DFT results

r2SCAN predicts that orthorhombic Al1 As1 Ga2 Sb2 (Imm2, orthorhombic) (remark: doubtful) has an average electron effective mass of 0.21 mₑ.